Calculated properties

When the (101) face of tetragonal YCu4Al2 (I4/mmm) (slab thickness = 4.0 Å) is calculated with r²SCAN+SOC, the average DOS within approximately ±0.2 eV of the Fermi level is 0.490 states/eV per atom.
We ran SCAN+rVV10 on a slab cut parallel to the (10-10) plane of Ca2Ag (approximately 7 Å thick, with Sr on the outermost Ca sites) and found that its average DOS within approximately ±0.2 eV of the Fermi level is 0.845 states/eV per atom.
When the (11-20) face of rhombohedral Pt2PdGe4 (R-3m) (slab thickness = 9.9 Å) is calculated with r2SCAN, the average DOS within approximately ±0.2 eV of the Fermi level is 0.394 states/eV per atom.
We ran PBEsol on monoclinic Sr4RhAg2 (C2/m) and found that its average DOS within approximately ±0.2 eV of the Fermi level is 0.614 states/eV per atom, its polycrystalline shear modulus in the Voigt-Reuss-Hill approximation is 12.04 GPa, its VRH Young's modulus is 31.63 GPa, its isotropic Poisson ratio (VRH) is 0.313, its polycrystalline longitudinal elastic wave velocity vl is 2.989 km s⁻¹ and its polycrystalline shear wave velocity is 1.560 km s⁻¹.
When the (101) face of tetragonal InGa2Sn (P4/nmm) (slab thickness = 12.3 Å) is calculated with r2SCAN (remark: doubtful), the average DOS within approximately ±0.2 eV of the Fermi level is 0.428 states/eV per atom.
We ran r²SCAN+D3(BJ) on the (110) face of tetragonal Ti4Nb3 (I4/mmm) (slab thickness = 6.9 Å) and found that its average DOS within approximately ±0.2 eV of the Fermi level is 1.686 states/eV per atom.
When the (11-20) surface of RuCo2Ag (P3m1) (5.3 Å film) is calculated with HSE06, the average DOS within approximately ±0.2 eV of the Fermi level is 0.362 states/eV per atom, the spin polarization ratio near the Fermi energy is -10.85 % and the maximum spin magnetic moment on a single atom is 2.195 Bohr magnetons.
We ran PBEsol on the (100) surface of Sc5Sb4S (I4/mmm) (8.1 Å film) and found that its average DOS within approximately ±0.2 eV of the Fermi level is 0.510 states/eV per atom.
We ran PBEsol on the (001) face of cubic PdIn (P2_13) (slab thickness = 10.4 Å) (remark: doubtful) and found that its average DOS within approximately ±0.2 eV of the Fermi level is 0.345 states/eV per atom.
We ran optB86b-vdW on the (0001) face of rhombohedral TiMo4 (R-3m) (slab thickness = 18.1 Å) and found that its average DOS within approximately ±0.2 eV of the Fermi level is 0.669 states/eV per atom.
We ran r²SCAN+D4+SOC on the (010) face of monoclinic La6NSe3S2 (C2/m) (slab thickness = 18.4 Å) and found that its average DOS within approximately ±0.2 eV of the Fermi level is 0.501 states/eV per atom.
We ran r²SCAN+SOC on the (010) surface of Y6CSe5 (C2/m) (11.9 Å film) and found that its average DOS within approximately ±0.2 eV of the Fermi level is 0.628 states/eV per atom.
We ran LDA on the (001) surface of Mg8PdAu2 (Immm) (12.5 Å film) and found that its average DOS within approximately ±0.2 eV of the Fermi level is 0.376 states/eV per atom.
We ran r2SCAN on the (100) face of monoclinic Y2Pd2Cu3 (C2/m) (slab thickness = 8.9 Å) and found that its average DOS within approximately ±0.2 eV of the Fermi level is 0.503 states/eV per atom.
When tetragonal SrMnIrP2 (I-4m2) is calculated with PBEsol, the average DOS within approximately ±0.2 eV of the Fermi level is 0.535 states/eV per atom, the polycrystalline shear modulus in the Voigt-Reuss-Hill approximation is 54.91 GPa, the VRH Young's modulus is 138.0 GPa, the C11 is 232.6 GPa, the C12 is 87.19 GPa and the C13 is 62.07 GPa.
We ran r²SCAN+rVV10 on a 2D sheet of hexagonal niobium(IV) sulfide (NbS2) (P-6m2) (1 monolayer) and found that its average DOS within approximately ±0.2 eV of the Fermi level is 0.927 states/eV per atom.
When the (100) face of tetragonal PdZn3 (I4/mmm) (slab thickness = 3.8 Å) is calculated with optB88-vdW (remark: doubtful), the average DOS within approximately ±0.2 eV of the Fermi level is 0.414 states/eV per atom.
We ran AM05 on the (110) surface of Ti2CoGa (P4/mmm) (3.9 Å film) and found that its average DOS within approximately ±0.2 eV of the Fermi level is 1.052 states/eV per atom.
When the (100) face of monoclinic In5As3Sb2 (C2/m) (slab thickness = 9.3 Å) is calculated with HSE06, the average DOS within approximately ±0.2 eV of the Fermi level is 0.392 states/eV per atom.
When the (110) face of tetragonal Mg5La2Y (I4/mmm) (slab thickness = 7.7 Å) is calculated with PBEsol, the average DOS within approximately ±0.2 eV of the Fermi level is 1.222 states/eV per atom.
When the (010) face of orthorhombic Ti6VRh5 (Cmmm) (slab thickness = 12.9 Å) is calculated with r²SCAN+SOC, the average DOS within approximately ±0.2 eV of the Fermi level is 0.798 states/eV per atom.
When a (100) film of CoGe2 (about 7 Å thick, with Ir for the outermost Co) is calculated with HSE06, the average DOS within approximately ±0.2 eV of the Fermi level is 0.354 states/eV per atom.
We ran r2SCAN on a slab cut parallel to the (110) plane of ZrCu2In (approximately 9 Å thick, with Ag on the outermost Cu sites) (remark: doubtful) and found that its average DOS within approximately ±0.2 eV of the Fermi level is 0.502 states/eV per atom.
We ran EV93 on a slab cut parallel to the (110) plane of Rh8Pt (approximately 11 Å thick, {100} in cubic notation) and found that its average DOS within approximately ±0.2 eV of the Fermi level is 1.522 states/eV per atom.
When a slab cut parallel to the (10-10) plane of Zr6VGa2 (with a thickness of about 13 Å, orientation given in the ordered crystal's own axes) is calculated with optPBE-vdW, the average DOS within approximately ±0.2 eV of the Fermi level is 1.106 states/eV per atom.
When the (10-10) face of rhombohedral Hf2AsP (R-3m) (slab thickness = 4.3 Å) is calculated with HSE06, the average DOS within approximately ±0.2 eV of the Fermi level is 0.461 states/eV per atom.
When the (110) face of tetragonal Ru3CoNiAl5 (P4mm) (slab thickness = 6.3 Å) is calculated with HSE06, the average DOS within approximately ±0.2 eV of the Fermi level is 0.304 states/eV per atom.
When the (11-20) face of hexagonal SrNiCuSi (P-6m2) (slab thickness = 6.1 Å) is calculated with GAM, the average DOS within approximately ±0.2 eV of the Fermi level is 0.790 states/eV per atom.
We ran WC on a slab cut parallel to the (10-10) plane of BaGa5 (roughly 8 angstroms thick) (remark: doubtful) and found that its average DOS within approximately ±0.2 eV of the Fermi level is 0.297 states/eV per atom.
We ran HISS on the (10-11) face of rhombohedral Mg2Sc2Pt3 (R-3m) (slab thickness = 11.6 Å) and found that its average DOS within approximately ±0.2 eV of the Fermi level is 0.403 states/eV per atom.
When the (110) face of tetragonal Hf3RuPd2 (P4/mmm) (slab thickness = 9.0 Å) is calculated with LDA, the average DOS within approximately ±0.2 eV of the Fermi level is 0.752 states/eV per atom.
When the (100) surface of SrPd2GaSi (P4/nmm) (6.4 Å film) is calculated with r2SCAN, the average DOS within approximately ±0.2 eV of the Fermi level is 0.532 states/eV per atom.